Simulation summary

formula & system & theory & remark & result \\
\hline
the aqueous cleavage of the Si-N bond of Si(NH2)F2-NHSiH3 (a cluster model of silicon nitride) by acid hydrolysis with H3O⁺ & 3 further explicit waters, etchant at 1 mol/L, associative path & PBE0-D3(BJ)/SMD//B3LYP-D4 & this method missed its lab check & Gibbs energy change ΔG for forming the prereaction complex from the separated reactants at 25 °C 24.3 kJ mol⁻¹; relative Gibbs energy of TS1 (Si-O formation, 25 °C, separated reactants taken as zero) 38.4 kJ mol⁻¹; free-energy difference at 25 °C (first intermediate, an adduct, minus separated reactants) -10.6 kJ mol⁻¹; Gibbs energy ΔG of the 2nd intermediate (addition complex) relative to the infinitely separated reactants at 25 °C -14.3 kJ mol⁻¹; relative free energy of TS3 (2 H transfers, 25 °C, isolated reactants = 0) -8.3 kJ mol⁻¹; free energy of adduct intermediate IM3 with respect to the isolated reactants at 25 °C -34.8 kJ mol⁻¹ \\
hydrolysis of Si(OSiH$_3$)$_2$(OH)–OSiH$_3$ (a cluster mimicking SiO$_2$) at the Si–O bond promoted by H$_2$SO$_4$(aq) & 3 more waters included explicitly, 1 mol dm⁻³ etchant with its components already associated, proceeds associatively & LC-ωPBE-D3(BJ)/SMD//B3LYP-D4 & this method missed its lab check & Gibbs energy change ΔG for forming the prereaction complex from the separated reactants at 25 °C 31.7 kJ mol⁻¹; relative Gibbs energy of TS1 (Si-O formation, 25 °C, separated reactants taken as zero) 74.2 kJ mol⁻¹; free-energy difference at 25 °C (first intermediate, an adduct, minus separated reactants) 69.4 kJ mol⁻¹; Gibbs energy ΔG of the 2nd intermediate (addition complex) relative to the infinitely separated reactants at 25 °C 62.6 kJ mol⁻¹; Gibbs free energy of TS3 (Si-O bond cleavage and H transfer) relative to the separated reactants at 25 °C 70.0 kJ mol⁻¹; G(product complex) − G(separated reactants) at 25 °C 43.8 kJ mol⁻¹ \\
the aqueous cleavage of the Si-O bond of SiH3-OH by H3PO4 & 3 further explicit waters, etchant at 1 mol/L, associative path & DLPNO-CCSD(T)/CBS//B3LYP-D4 plus ωB97M-V/SMD solvation & this method missed its lab check & Gibbs energy change ΔG for forming the prereaction complex from the separated reactants at 25 °C 16.7 kJ mol⁻¹; ΔG(separated reactants → TS1) for Si-O formation with 2 H transfers at 25 °C 72.9 kJ mol⁻¹; ΔG$_{IM}$ relative to the sum of the isolated reactants (adduct intermediate, T = 25 °C) 33.0 kJ mol⁻¹; G(product complex) − G(separated reactants) at 25 °C 11.5 kJ mol⁻¹ \\
hydrolysis of Ga(OH)$_2$(H$_2$O)–PH$_2$ (a cluster mimicking GaP) at the Ga–P bond promoted by NH$_3$(aq) & with 3 extra water molecules treated explicitly, 1 mol L⁻¹ etchant, via hydrolysis & ωB97M-V/C-PCM//B3LYP-D4 & this method missed its lab check; includes the metal's uptake of water; the metal may hold too few waters & Gibbs energy change ΔG for forming the prereaction complex from the separated reactants at 25 °C -36.1 kJ mol⁻¹; ΔG‡ of the first step (H transfer) measured from the separated reactants at 25 °C 54.1 kJ mol⁻¹; G$_{rel}$ of the intermediate (bond retained, no new ligand but H₂O on the metal, T = 25 °C, isolated reactants as zero) -1.1 kJ mol⁻¹; G(product complex) − G(separated reactants) at 25 °C -33.3 kJ mol⁻¹ \\
Ge–H bond-breaking reaction between the OH⁻ anion and the Ge model cluster GeH(GeH$_3$)$_2$-H with water as solvent & adduct-free direct pathway, 1 M etchant, 4 added explicit waters & ωB97M-V/SMD//B3LYP-D4 & this method missed its lab check & Gibbs energy change ΔG for forming the prereaction complex from the separated reactants at 25 °C 28.0 kJ mol⁻¹; ΔG of the intermediate vs. separated reactants (bond broken, new group bound to the center, 25 °C) 113.1 kJ mol⁻¹; relative Gibbs energy of TS2 (hydrogen transfer, 25 °C, separated reactants as zero) 119.5 kJ mol⁻¹; G(product complex) − G(separated reactants) at 25 °C 21.2 kJ mol⁻¹ \\
Si-Si bond cleavage in Si(OH)$_3$-SiH$_3$ (a cluster model of silicon) by OH⁻ in aqueous solution & 1 further explicit water, etchant at 1 mol/L, associative path & ωB97M-V/SMD//B3LYP-D4 & this method missed its lab check; with so few waters the separated reactants lie too high, so the etchant seems too reactive & Gibbs energy change ΔG for forming the prereaction complex from the separated reactants at 25 °C -30.1 kJ mol⁻¹; ΔG‡(TS1) vs. separated reactants (Si–O formation + H transfer, 25 °C) 15.8 kJ mol⁻¹; free-energy difference at 25 °C (first intermediate, an adduct, minus separated reactants) -18.2 kJ mol⁻¹; Gibbs free energy ΔG at 25 °C of the second transition state, in which the Si–Si bond breaks, referenced to infinitely separated reactants -16.9 kJ mol⁻¹; ΔG(IM2) relative to isolated reactants (bond cleaved, new group on central atom, T = 25 °C) -54.3 kJ mol⁻¹; relative Gibbs energy of the third transition state (hydrogen transfer, 25 °C, separated reactants = 0) -39.6 kJ mol⁻¹ \\
the aqueous cleavage of the Si-H bond of SiH3-H by OH⁻ & 3 further explicit waters, etchant at 1 mol/L, associative path & r2SCAN-D4/SMD//B3LYP-D4 & this method missed its lab check & Gibbs energy change ΔG for forming the prereaction complex from the separated reactants at 25 °C 27.1 kJ mol⁻¹; relative Gibbs energy of TS1 (Si-O formation, 25 °C, separated reactants taken as zero) 49.1 kJ mol⁻¹; free-energy difference at 25 °C (first intermediate, an adduct, minus separated reactants) 36.2 kJ mol⁻¹; Gibbs free energy of TS2 (Si–H bond cleavage) relative to the separated reactants at 25 °C 60.7 kJ mol⁻¹; ΔG(IM2) relative to isolated reactants (bond cleaved, new group on central atom, T = 25 °C) 36.1 kJ mol⁻¹; relative Gibbs energy of the third transition state (hydrogen transfer, 25 °C, separated reactants = 0) 34.8 kJ mol⁻¹ \\
reaction of H$_3$PO$_4$(aq) with the low-k SiOCH model cluster Si(OSiH$_3$)(CH$_3$)$_2$-OSiH$_3$ that cleaves the Si–O bond & adduct-free direct pathway, 1 M etchant, 3 added explicit waters & r2SCAN-D4/SMD//B3LYP-D4 & this method missed its lab check & Gibbs energy change ΔG for forming the prereaction complex from the separated reactants at 25 °C 25.6 kJ mol⁻¹; transition-state free energy relative to infinitely separated reactants at 25 °C (new Si–O bond forms as old Si–O bond breaks, with 4 H transfers) 91.7 kJ mol⁻¹; G(product complex) − G(separated reactants) at 25 °C 15.1 kJ mol⁻¹ \\
wet-etch step in which aqueous H$_2$O$_2$ breaks the Ta-O bond of the Ta$_2$O$_5$ cluster model TaO(OH)$_2$-OTaO(OH)$_2$ while keeping its own O-O bond & plus 3 explicit H2O, etchant conc. 1 M, route beginning with attachment of the incoming group to the metal & ωB97M-V/C-PCM//B3LYP-D4 & this method missed its lab check; includes the metal's uptake of water; the metal may hold too few waters; forms with a further bridge, which can be much lower, were left out & Gibbs energy change ΔG for forming the prereaction complex from the separated reactants at 25 °C -114.8 kJ mol⁻¹; relative Gibbs energy of TS1 (Ta-O formation, 25 °C, separated reactants taken as zero) -95.5 kJ mol⁻¹; G(first intermediate) − G(separated reactants) at 25 °C (intermediate with the bond intact and a new non-water group on the metal) -90.0 kJ mol⁻¹; free energy of intermediate 2, with the bond unbroken and a new non-aqua ligand on the metal centre, relative to the isolated reactants at 25 °C -127.0 kJ mol⁻¹; third transition-state free energy at 25 °C for tantalum–oxygen bond formation with hydrogen transfer, referenced to infinitely separated reactants -97.4 kJ mol⁻¹; G(INT3) − G(separated reactants) at 25 °C with the bond intact and a new non-water group bound to the metal -152.3 kJ mol⁻¹ \\
Si–Si bond cleavage in the silicon cluster model Si(SiH$_3$)(OH)$_2$-SiH$_3$ by HF$_2$⁻ in the presence of NH$_4$⁺ in aqueous solution & 3 more waters included explicitly, 1 mol dm⁻³ etchant with its components already associated, proceeds associatively & r2SCAN-D4/SMD//B3LYP-D4 & this method missed its lab check & Gibbs energy change ΔG for forming the prereaction complex from the separated reactants at 25 °C 5.2 kJ mol⁻¹; relative Gibbs energy of TS1 (Si-F formation, 25 °C, separated reactants taken as zero) 44.8 kJ mol⁻¹; ΔG$_{IM}$ relative to the sum of the isolated reactants (adduct intermediate, T = 25 °C) 29.2 kJ mol⁻¹; free-energy change at 25 °C on going from the separated reactants to the second transition state (in which Si–Si breaks and H is transferred) 53.0 kJ mol⁻¹; G(product complex) − G(separated reactants) at 25 °C -107.2 kJ mol⁻¹ \\
the aqueous cleavage of the Si-Si bond of Si(SiH3)F2-SiH3 (a cluster model of silicon) by F⁻ & 3 further explicit waters, etchant at 1 mol/L, associative path & ωB97M-V/SMD//B3LYP-D4 & this method missed its lab check & Gibbs energy change ΔG for forming the prereaction complex from the separated reactants at 25 °C 28.2 kJ mol⁻¹; free-energy difference at 25 °C (first intermediate, an adduct, minus separated reactants) -9.9 kJ mol⁻¹; ΔG(IM2) relative to isolated reactants (bond cleaved, new group on central atom, T = 25 °C) 41.9 kJ mol⁻¹; third transition-state free energy at 25 °C for silicon–oxygen bond formation with hydrogen transfer, referenced to infinitely separated reactants 46.7 kJ mol⁻¹; G(product complex) − G(separated reactants) at 25 °C -130.2 kJ mol⁻¹ \\
the aqueous cleavage of the Si-Si bond of Si(AsH2)(SiH3)(OH)-SiH3 (a cluster model of silicon with arsenic) by OH⁻ & 3 further explicit waters, etchant at 1 mol/L, associative path & r2SCAN-D4/SMD//B3LYP-D4 & this method missed its lab check & Gibbs energy change ΔG for forming the prereaction complex from the separated reactants at 25 °C -19.0 kJ mol⁻¹; relative Gibbs energy of TS1 (Si-O formation, 25 °C, separated reactants taken as zero) 37.3 kJ mol⁻¹; free-energy difference at 25 °C (first intermediate, an adduct, minus separated reactants) 4.6 kJ mol⁻¹; Gibbs free energy ΔG at 25 °C of the second transition state, in which the Si–Si bond breaks, referenced to infinitely separated reactants 30.3 kJ mol⁻¹; ΔG(IM2) relative to isolated reactants (bond cleaved, new group on central atom, T = 25 °C) 1.7 kJ mol⁻¹; relative Gibbs energy of the third transition state (hydrogen transfer, 25 °C, separated reactants = 0) -7.7 kJ mol⁻¹ \\
rupture of the Si–N linkage of Si(NH$_2$)(OH)$_2$–N(SiH$_3$)$_2$ (a molecular model of silicon nitride) by HF and H$_3$O⁺ acting together in water & 3 more waters included explicitly, 1 mol dm⁻³ etchant with its components already associated, proceeds associatively & ωB97M-V/C-PCM//B3LYP-D4 & this method missed its lab check & Gibbs energy change ΔG for forming the prereaction complex from the separated reactants at 25 °C -15.5 kJ mol⁻¹; ΔG‡(TS1) vs. separated reactants (Si–F formation + H transfer, 25 °C) -5.5 kJ mol⁻¹; free-energy difference at 25 °C (first intermediate, an adduct, minus separated reactants) -42.1 kJ mol⁻¹; relative Gibbs energy of TS2 (hydrogen transfer, 25 °C, separated reactants as zero) -8.4 kJ mol⁻¹; Gibbs energy ΔG of the 2nd intermediate (addition complex) relative to the infinitely separated reactants at 25 °C -61.1 kJ mol⁻¹; G(TS3, Si-N breaking) − ΣG(isolated reactants) at 25 °C -49.5 kJ mol⁻¹ \\
aqueous oxidation of the Si-Si bond of SiH(OH)-SiH2 in the ring SiH(OH)(SiH2)3 (a cluster model of amorphous silicon) by HO2⁻ & 3 additional explicit water molecules, 1 M etchant, stepwise oxidation & DLPNO-CCSD(T)/CBS//B3LYP-D4 plus ωB97M-V/SMD solvation & this method missed its lab check & Gibbs energy change ΔG for forming the prereaction complex from the separated reactants at 25 °C -12.6 kJ mol⁻¹; relative Gibbs energy of TS1 (Si-O formation, 25 °C, separated reactants taken as zero) 14.6 kJ mol⁻¹; ΔG$_{IM}$ relative to the sum of the isolated reactants (adduct intermediate, T = 25 °C) -13.4 kJ mol⁻¹; Gibbs energy at 25 °C of the second activated complex (formation of Si–O, scission of Si–Si and O–O, transfer of hydrogen) taking the separated reactants as zero -11.5 kJ mol⁻¹; G(product complex) − G(separated reactants) at 25 °C -577.0 kJ mol⁻¹ \\
Si-N cleavage reaction in the SiN_x wet etch by aqueous H$_3$PO$_4$ (model cluster Si(NH$_2$)$_2$F-NHSiH$_3$) & 2 extra explicit H2O, [etchant] = 1 M, associative pathway & LC-ωPBE-D3(BJ)/SMD//B3LYP-D4 & this method missed its lab check & Gibbs energy change ΔG for forming the prereaction complex from the separated reactants at 25 °C -1.3 kJ mol⁻¹; relative Gibbs energy of TS1 (Si-O formation, 25 °C, separated reactants taken as zero) 2.5 kJ mol⁻¹; free-energy difference at 25 °C (first intermediate, an adduct, minus separated reactants) -46.3 kJ mol⁻¹; relative Gibbs energy of TS2 (2 H transfers, 25 °C, separated reactants = 0) -38.3 kJ mol⁻¹; Gibbs energy ΔG of the 2nd intermediate (addition complex) relative to the infinitely separated reactants at 25 °C -68.7 kJ mol⁻¹; ΔG‡ for Si-O bond formation via TS3 measured from the separated reactants at 25 °C -48.7 kJ mol⁻¹ \\
H$_3$PO$_4$-induced Si–O bond rupture in the HSQ model compound SiH$_2$(OSiH$_3$)–OSiH$_3$ in aqueous media & 3 extra explicit H2O, [etchant] = 1 M, associative pathway & LC-ωPBE-D3(BJ)/SMD//B3LYP-D4 & this method missed its lab check & Gibbs energy change ΔG for forming the prereaction complex from the separated reactants at 25 °C 30.4 kJ mol⁻¹; relative Gibbs energy of TS1 (Si-O formation, 25 °C, separated reactants taken as zero) 67.0 kJ mol⁻¹; free-energy difference at 25 °C (first intermediate, an adduct, minus separated reactants) 61.1 kJ mol⁻¹; relative Gibbs energy of TS2 (hydrogen transfer, 25 °C, separated reactants as zero) 62.8 kJ mol⁻¹; Gibbs energy ΔG of the 2nd intermediate (addition complex) relative to the infinitely separated reactants at 25 °C 59.9 kJ mol⁻¹; G(product complex) − G(separated reactants) at 25 °C 38.1 kJ mol⁻¹ \\